First-principles data

According to HSE06 ΔSCF on r2SCAN+rVV10 geometries, an Al atom (bonded to C, and to 2 O of the surface) of intact adsorbed AlMe on hydroxylated α-Al2O3(0001) slab carrying 15.3 bridging OH groups per square nanometer of surface (coverage 0.73 per nm²) (remark: its lab check passed, but had no case like this; at best metastable, as a reacted form is lower; a bond of the surface opens) has a core-level Al 2p3/2 binding-energy shift (relative to the substrate's own line) of -1.44 eV.